At the r2SCAN level, a Zn atom (bonded to 3 O at 1.87 to 1.94 Å) in InGaZnO4 in a low-density amorphous state at 5.24 g/cm³ (defect-free, melt-quenched sample 6) (remark: such values missed their lab check; a learned potential made the glass) shows a nuclear quadrupole coupling constant C_Q of ⁶⁷Zn of 47.1 MHz and a quadrupolar asymmetry of 0.48.